{"formula": "Cu4 Ge4 Ho3", "sg": "Immm", "xc": "r²SCAN", "ρλ product along the least favorable axis [×10⁻¹⁶ Ω m²]": 46.8}